First-principles data

Crystal & Space group & System & Method & Remark & Highest Γ-point phonon frequency [cm^-1] \\
\hline
hexagonal NiLi5 & P-62m & at the lattice parameters of Li5Pd & MACE-MPA-0 (machine-learned potential) & without LO-TO splitting & 376 \\